the gas-phase dissociative electron attachment e⁻ + GaMe2(OMe) → GaMe2⁻ + OCH3 was studied in CCSD(T)//ωB97X-D3(BJ) (remark: not checked against measurements), where its reaction threshold energy from thermochemistry at 0 K equals 3.17 eV.